DFT results

[LAK + Boltzmann transport with a constant mean free path] NiPdP in No. 189, structure optimized with r2SCAN (remark: not checked against measurements): relative resistivity change in a transverse magnetic field (orbital effect, averaged over three axes, B times mean free path of 100 T nm) = 1.8 %, relative resistivity change in a transverse magnetic field (orbital effect, averaged over three axes, B times mean free path of 1000 T nm) = 47 %, orbital contribution to the longitudinal magnetoresistance at Bλ = 100 T nm, averaged over x, y and z = 0.91 %, orbital contribution to the longitudinal magnetoresistance at Bλ = 1000 T nm, averaged over x, y and z = 20 %